DFT results

Neutral O at an interstitial site (O_i) in La-Zn-In compound La3Zn8In3 (C2/m, monoclinic) (28-atom supercell, referenced to the pure elements) was studied in DFT (PBEsol), where its E_f equals -2.96 eV.
A neutral Cu vacancy defect (Vac_Cu) (site 4 of 4) in Pt-Pd-Cu compound PtPd2Cu9 (P4/mmm, tetragonal) (48-atom supercell, referenced to the pure elements) was studied in DFT (r2SCAN), where its E_f equals 1.31 eV.
A neutral Ca vacancy defect (Vac_Ca) in Ca-Au-Al compound CaAuAl (P31m, trigonal) (27-atom supercell, referenced to the pure elements) was studied in DFT (LDA) (remark: doubtful: it includes the strain energy of another functional's geometry), where its E_f equals 3.20 eV.
A neutral Sc-on-Hf antisite (Sc_Hf) (next to 12 Al, 3 Hf and 1 Sc) in Sc-Hf-Al compound ScHf3Al8 (P3m1, trigonal) (36-atom supercell, referenced to the pure elements) was studied in PET-MAD-S 1.6 (machine-learned potential), where its E_f equals 0.06 eV.
Within r²SCAN+SOC, a neutral Hf vacancy defect (Vac_Hf) in hafnium tantalum tungsten silicide HfTaW2Si2 (Fmm2, orthorhombic) (36-atom supercell, referenced to the pure elements) (remark: doubtful: it includes the strain energy of another functional's geometry) is found to have an E_f of 2.45 eV.
A neutral Sn-on-Ge antisite (site 8 of 8) in SnGe4Si (Cm) (36-atom cell, from the pure elements) was studied in DFT (LDA), where its E_f equals 0.17 eV.
A neutral Sr interstitial in Sr3Rh2Zn (R-3c) (24-atom cell, from the pure elements) was studied in optB88-vdW (remark: doubtful: it includes the strain energy of another functional's geometry), where its E_f equals 1.60 eV.
A neutral Ge vacancy defect (Vac_Ge) (site 1 of 9) in Ge9Si7 (R3m, rhombohedral) (Ge-rich limit, 48-atom supercell) was studied in DFT (PBEsol) (remark: doubtful), where its E_f equals 2.12 eV.
Within optB88-vdW, a neutral native In interstitial (In_i) in indium gallium sulfide In5GaS8 (I-4, tetragonal) (28-atom supercell, referenced to the pure elements) (remark: doubtful: it includes the strain energy of another functional's geometry) is found to have an E_f of 1.01 eV.
Within DFT (r2SCAN), a neutral H interstitial in Ir3Ni7 (C2/m) (30-atom cell, Ir-rich) is found to have an E_f of 0.30 eV.
Within r²SCAN+D3(BJ)-ATM, a neutral H interstitial in K2Ca2PAs (P4mm) (24-atom cell, from the pure elements) (remark: doubtful: it includes the strain energy of another functional's geometry) is found to have an E_f of 1.20 eV.
A neutral Ga-on-As antisite (Ga_As) (site 3 of 3) in Ga6PAs5 (P-4m2, tetragonal) (24-atom supercell, referenced to the pure elements) was studied in WC (remark: doubtful: it includes the strain energy of another functional's geometry), where its E_f equals 1.98 eV.
Within DFT (PBEsol), a neutral C vacancy defect (Vac_C) (site 4 of 4) in GeSi3C3Sn (C2, monoclinic) (32-atom supercell, referenced to the pure elements) is found to have an E_f of 2.17 eV.
Within hybrid DFT (HSE06), a neutral Zn-on-Cu antisite (14-fold site) in TaCu3Zn2 (P4/mmm) (24-atom cell, from the pure elements) (remark: doubtful: it includes the strain energy of another functional's geometry) is found to have an E_f of 0.20 eV.
Within DFT (PBEsol), a neutral Pt vacancy defect (Vac_Pt) in Pt-Pd compound Pt2Pd7 (P-31m, trigonal) (Pd-rich limit, 27-atom supercell) is found to have an E_f of 1.49 eV.
Within DFT (r2SCAN), a neutral Si vacancy defect (Vac_Si) in scandium palladium silicide Sc6PdSi2 (P31m, trigonal) (27-atom supercell, referenced to the pure elements) is found to have an E_f of 2.51 eV.
A neutral O vacancy defect (Vac_O) in lanthanum iron zinc oxide La2FeZnO6 (R-3, rhombohedral) (40-atom supercell, referenced to the pure elements) was studied in DFT (PBEsol) (remark: doubtful), where its E_f equals 3.65 eV.
A neutral H vacancy defect (Vac_H) (site 2 of 2) in K4H3F (I4/mmm, tetragonal) (32-atom supercell, referenced to the pure elements) was studied in SevenNet-l3i5+D3(BJ) (machine-learned potential), where its E_f equals 0.38 eV.
Within SevenNet-0 (machine-learned potential), a neutral B vacancy defect (Vac_B) (site 1 of 3) in chromium boride CrB2 (P63/mmc, hexagonal) (B-rich limit, 48-atom supercell) is found to have an E_f of 1.06 eV.
Within DFT (PBEsol), a neutral V vacancy in VOs (Pm-3m) (32-atom cell, Os-rich) is found to have an E_f of 0.99 eV.
Within DFT (PBEsol), a neutral Sb-on-Au antisite (Sb_Au) (next to 1 Ga, 4 Sb and 1 Sn) in gold gallium tin antimonide Au4GaSnSb2 (I4/mmm, tetragonal) (32-atom supercell, referenced to the pure elements) (remark: doubtful) is found to have an E_f of 0.16 eV.
Within hybrid DFT (HSE06), a neutral F vacancy (site 1 of 2) in Ba2GeTe2F2 (P-4m2) (28-atom cell, from the pure elements) (remark: doubtful: it includes the strain energy of another functional's geometry) is found to have an E_f of 6.31 eV.
A neutral Sb-on-Ti antisite (Sb_Ti) (site 1 of 2) in Ti4SiC2Sb (P-6m2, hexagonal) (32-atom supercell, referenced to the pure elements) was studied in DFT (LDA) (remark: doubtful: it includes the strain energy of another functional's geometry), where its E_f equals 4.73 eV.
A neutral Nb-on-K antisite (Nb_K) in potassium niobium oxide KNbO3 (Amm2, orthorhombic) (30-atom supercell, referenced to the pure elements) was studied in r²SCAN+rVV10 (remark: doubtful: this method may have relaxed the cell to another structure than the given one), where its E_f equals 3.15 eV.